Task: estimate the SevenNet-0 (machine-learned potential) result for AlSc₃Ge₂Se₂ in I4/mmm, #139 (remark: doubtful).
Answer: alloy formation enthalpy from the P4/mmm parent compounds Sc₂GeSe and Al₂GeSe 42.55 meV per atom